DFT results

| Crystal | System | Functional | Remark | Result |
|---|---|---|---|---|
| wurtzite ZnS with Ca on 25% of the cation sites | stress-free, one quasi-random Zn36Ca12S48 cell, single domain | r²SCAN | not checked against measurements | d33,f of a substrate-clamped film along the c axis 11.30 pm/V |
| Cd-substituted wurtzite ZnO (8.33% cation-site substitution) | (0001) film at -1% biaxial strain, one quasi-random Zn44Cd4O48 cell, single domain | r2SCAN+rVV10 | this method missed its lab check | out-of-plane d33,f of a substrate-clamped film 5.39 pm/V |